Simulation summary

AISe (AgInSe2) in R-3m, rhombohedral, point defect Pb(In), substitution level 1/7 by DFT (r2SCAN) => DOS near EF (about ±0.4 eV) 0.359 states/eV per atom
ZrFeSb (11-20) surface in P63mc, hexagonal, 10.8 Å thick layer by hybrid DFT (HSE06) => calculated band gap 0.0 eV
La2Rh3Zn in R-3m, rhombohedral, point defect Cu(Zn), substitution level 1/4 by optB88-vdW (remark: doubtful: it includes the strain energy of another functional's geometry) => substitution energy E_sub 0.6 eV
Ba3Sr3Ca8 in P-1, triclinic, point defect V(Ca)^0 (next to 4 Ba, 6 Ca and 2 Sr), 28 atoms/cell by DFT (PBEsol) => DOS near EF (about ±0.4 eV) 1.415 states/eV per atom